First-principles data

Ga2Al3PSb3As (C2, monoclinic) | HSE06 | avg. distance from As to its 4 NNs 2.483 Å | avg. distance from Sb to its 4 NNs 2.632 Å
LiNaPb2BrCl5 (P1, triclinic) | HSE06 | avg. distance from Br to its 4 NNs 2.957 Å
SrIrRh2Ga4 (R-3m, rhombohedral), neutral Sr-site vacancy, 32-atom cell | r2SCAN | average DOS within approximately ±0.4 eV of the Fermi level 0.339 states/eV per atom
TiVO4 (Pmma), (100) surface, 7.6 Å film | BEEF-vdW | net spin moment 0.2 μB/atom
KCuSe (P6_3/mmc, hexagonal), neutral K self-interstitial, 24-atom cell | DD-RSH-CAM (remark: doubtful) | net spin magnetic moment per cell 0.000 μB | maximum site-projected spin moment 0.000 μB
VTaO4 (P2_1/c, monoclinic) | PBEsol | average DOS within approximately ±0.4 eV of the Fermi level 0.374 states/eV per atom | spin polarisation in the vicinity of the Fermi level 92.57 % | maximum site-projected spin moment 1.511 μB
CoAgCu5 (R3m), (11-20) surface, 5.2 Å film | PBEsol | calculated band gap E_g 0.0 eV
HfZrSbAs (P-6m2, hexagonal), neutral Hf-site vacancy, 32-atom cell, from the pure elements | r2SCAN | E_f 2.2 eV
In6N3PAs2 (P31m) | SevenNet-l3i5 (machine-learned potential) | cell volume per atom 21 Å3/atom
Hf2Zr2TiN5 (I4mm, tetragonal), neutral Hf-site vacancy (site 1 of 2), 50-atom cell, from the pure elements | HSE06 (remark: doubtful: it includes the strain energy of another functional's geometry) | E_f 1.7 eV
MgCdZnSe3 (Imm2), (010) surface, 6.2 Å film | HSE06 | mean nearest-neighbor separation 2.508 Å | geometric slab thickness excluding atomic radii 4.532 Å | minimum interatomic distance 2.428 Å
Pt3Bi4Te2 (P31m, trigonal), I-on-Te substitution, 1 in 6 | r2SCAN | average DOS within approximately ±0.4 eV of the Fermi level 0.424 states/eV per atom
ScNaNbVO7 (P1, triclinic) | PBEsol (remark: doubtful) | conduction-band effective mass 3.48 m_e
KNaCuAs (P2_1/m, monoclinic), Ag-on-Cu substitution, 1 in 8 | PET-OMat-S+D3(BJ) (machine-learned potential) | energy of substitution -0.1 eV
LaZn2Ga (Pmma, orthorhombic) | PBEsol | average DOS within approximately ±0.4 eV of the Fermi level 0.441 states/eV per atom
Ag3Zn4Al4 (P-1, triclinic), (100) facet, 4.7 Å film | PBEsol | surface energy γ 1.1 J/m2